DFT results

monoclinic HfO2, N(O) center, oxygen site having 3 hafnium neighbours, mean distance 2.08 Å, excess of spin-up over spin-down worth 1 μB at charge 0 and 0 μB at charge -1, charge -1 relaxed to a metastable form | DD-r2SCAN (remark: one charge is never the lowest (negative U); the host also self-traps holes; such values missed their lab check) | vertical emission energy if radiative (hole capture at charge -1): 1.48 eV | vertical photoionization energy (hole release from charge 0): 3.92 eV